## SSe$_3$SnW in Pm
MS-PBEl results
electronic density of states near the Fermi level (within about 0.2 eV): 0.242 states/eV per atom

## Al$_2$Bi$_2$Se$_5$ in P$\bar{3}$m1, keeping the In$_2$Bi$_2$Se$_5$ lattice
TASK results
electronic density of states near the Fermi level (within about 0.2 eV): 0.240 states/eV per atom